Calculations on magnesium incorporated on the zirconium sublattice adjacent to silicon incorporated on the zirconium sublattice in monoclinic zirconium dioxide (P21/c) (charge -1, spin 1/2, about C1 symmetry, nucleus: O with 1 Si at 1.60 Å, 1 Zr at 2.10 Å and 1 Mg at 2.18 Å, 2.7 Å from the atom with the most spin) with PBEsol on HSE06 geometries (remark: this charge is never the stable one) yield an isotropic part of the ¹⁷O hyperfine tensor of -3.88 MHz, a ¹⁷O anisotropic HFCC A_aniso (A∥ = A_iso + 2A_aniso) of -7.50 MHz, a quadrupolar coupling constant χ of oxygen-17 of -2.68 MHz and a net spin within the atom's Voronoi cell of 0.044 electrons.
With r2SCAN on HSE06 geometries, we obtain for C on Si's site next to interstitial Li in α-quartz SiO2 (P3221) (charge 0, spin 1/2, about C1 symmetry, nucleus: O with 1 C at 1.40 Å, 1 Si at 1.66 Å and 1 Li at 1.98 Å, 1.4 Å from the atom with the most spin) (remark: in a test radical the isotropic part was over 25% off the all-electron value) an isotropic part of the ¹⁷O hyperfine tensor of -28.9 MHz and a ¹⁷O anisotropic HFCC A_aniso (A∥ = A_iso + 2A_aniso) of -13.9 MHz.
Calculations on silicon on the hafnium site adjacent to silicon on the hafnium site in hafnon (hafnium silicate) (charge -1, spin 1/2, about C1 symmetry, nucleus: O with 2 Si at 1.60 to 1.63 Å, 2.75 Å from the atom with the most spin) with PBEsol on HSE06 geometries (remark: this charge is never the stable one) yield an isotropic part of the ¹⁷O hyperfine tensor of -67.5 MHz, a ¹⁷O anisotropic HFCC A_aniso (A∥ = A_iso + 2A_aniso) of -6.68 MHz, a quadrupolar coupling constant χ of oxygen-17 of -5.09 MHz and a net spin within the atom's Voronoi cell of 0.062 electrons.
Calculations on nitrogen incorporated on the oxygen sublattice adjacent to the copper interstitial in corundum (aluminum oxide) (charge +1, spin 1/2, about C1 symmetry, nucleus: O with 4 Al at 1.89 to 2.06 Å and 1 Cu at 2.03 Å, 2.03 Å from the atom with the most spin) with DD-PBE0 on HSE06 geometries yield an isotropic part of the ¹⁷O hyperfine tensor of -20.9 MHz, a ¹⁷O anisotropic HFCC A_aniso (A∥ = A_iso + 2A_aniso) of -7.22 MHz, a quadrupolar coupling constant χ of oxygen-17 of 1.79 MHz and a net spin within the atom's Voronoi cell of 0.034 electrons.
With PBEsol on HSE06 geometries, we obtain for Sc on Hf's site next to Ti on Hf's site in HfO2 (Pca21) (charge 0, spin 1/2, about C1 symmetry, nucleus: O with 1 Ti at 2.03 Å, 1 Hf at 2.30 Å and 1 Sc at 2.38 Å, with the most spin) (remark: a lower, rearranged state exists; the electron may be partly the host's own) an isotropic part of the ¹⁷O hyperfine tensor of -24.0 MHz, a ¹⁷O anisotropic HFCC A_aniso (A∥ = A_iso + 2A_aniso) of -86.6 MHz, a quadrupolar coupling constant χ of oxygen-17 of -8.30 MHz and a net spin within the atom's Voronoi cell of 0.588 electrons.
Calculations on Ge on Ga's site next to Ti on Ga's site in β-Ga2O3 (C2/m) (charge +1, spin 1/2, on the Ga site with 4 O at a mean 1.84 Å and the Ga site with 6 O at a mean 2.00 Å, about C1 symmetry, nucleus: O with 2 Ga at 1.82 to 1.94 Å and 1 Ti at 2.00 Å, 2.0 Å from the atom with the most spin) with r2SCAN on HSE06 geometries (remark: in a test radical the isotropic part was over 25% off the all-electron value) yield an isotropic part of the ¹⁷O hyperfine tensor of 2.04 MHz and a ¹⁷O anisotropic HFCC A_aniso (A∥ = A_iso + 2A_aniso) of -2.05 MHz.
Calculations on phosphorus incorporated on the silicon sublattice in zirconium silicate (I41/amd) (charge 0, spin 1/2, about Cs symmetry, nucleus: O with 1 Si at 1.61 Å and 2 Zr at 2.19 to 2.21 Å, 2.21 Å from the atom with the most spin, mean of 2 alike) with r2SCAN on HSE06 geometries (remark: this charge is never the stable one; in a test radical the isotropic part was over 25% off the all-electron value) yield an isotropic part of the ¹⁷O hyperfine tensor of 1.89 MHz and a ¹⁷O anisotropic HFCC A_aniso (A∥ = A_iso + 2A_aniso) of -1.07 MHz.
With HSE06, we obtain for copper incorporated on the yttrium sublattice in cubic yttria (charge -1, spin 1/2, on the Y site with 6 O at a mean 2.28 Å, about C1 symmetry, nucleus: O with 1 Cu at 2.07 Å and 3 Y at 2.28 to 2.37 Å, 2.07 Å from the atom with the most spin, mean of 2 alike) an isotropic part of the ¹⁷O hyperfine tensor of -32.9 MHz, a ¹⁷O anisotropic HFCC A_aniso (A∥ = A_iso + 2A_aniso) of -11.3 MHz, a quadrupolar coupling constant χ of oxygen-17 of -3.26 MHz, an EFG asymmetry (V_xx − V_yy)/V_zz of 0.26, a net spin within the atom's Voronoi cell of 0.064 electrons and an integrated s spin density inside the atomic PAW sphere of 0.004 electrons.
Calculations on copper incorporated on the zinc sublattice adjacent to tin incorporated on the zinc sublattice in zinc oxide (charge +2, spin 1/2, about C1 symmetry, nucleus: O with 4 Zn at 1.96 to 1.98 Å, 4.88 Å from the atom with the most spin) with PBEsol on HSE06 geometries yield an isotropic part of the ¹⁷O hyperfine tensor of -1.94 MHz, a ¹⁷O anisotropic HFCC A_aniso (A∥ = A_iso + 2A_aniso) of -2.02 MHz, a quadrupolar coupling constant χ of oxygen-17 of -0.42 MHz and a net spin within the atom's Voronoi cell of 0.012 electrons.
Calculations on zirconium incorporated on the magnesium sublattice in magnesium oxide (charge +1, spin 1/2, about D4h symmetry, nucleus: O with 6 Mg at 2.07 to 2.11 Å, 4.71 Å from the atom with the most spin, mean of 8 alike) with HSE06 yield an isotropic part of the ¹⁷O hyperfine tensor of -1.07 MHz, a ¹⁷O anisotropic HFCC A_aniso (A∥ = A_iso + 2A_aniso) of -0.21 MHz, a quadrupolar coupling constant χ of oxygen-17 of 0.16 MHz, an EFG asymmetry (V_xx − V_yy)/V_zz of 0.14 and a net spin within the atom's Voronoi cell of 0.001 electrons.
Calculations on aluminum incorporated on the lanthanum sublattice adjacent to aluminum incorporated on the lanthanum sublattice in A-type lanthana (charge +1, spin 1/2, about C1 symmetry, nucleus: O with 1 Al at 1.77 Å and 3 La at 2.53 to 2.66 Å, 3.04 Å from the atom with the most spin, mean of 2 alike) with HSE06 yield an isotropic part of the ¹⁷O hyperfine tensor of -3.44 MHz, a ¹⁷O anisotropic HFCC A_aniso (A∥ = A_iso + 2A_aniso) of -5.01 MHz, a quadrupolar coupling constant χ of oxygen-17 of -1.32 MHz, an EFG asymmetry (V_xx − V_yy)/V_zz of 0.55, a net spin within the atom's Voronoi cell of 0.027 electrons and an integrated s spin density inside the atomic PAW sphere of 0.001 electrons.
Calculations on aluminum incorporated on the titanium sublattice adjacent to the hydrogen interstitial in rutile (titanium dioxide) (charge +1, spin 1/2, about C1 symmetry, nucleus: O with 3 Ti at 1.90 to 2.12 Å, 2.73 Å from the atom with the most spin) with PBEsol on HSE06 geometries yield an isotropic part of the ¹⁷O hyperfine tensor of -3.75 MHz, a ¹⁷O anisotropic HFCC A_aniso (A∥ = A_iso + 2A_aniso) of -6.10 MHz and a net spin within the atom's Voronoi cell of 0.038 electrons.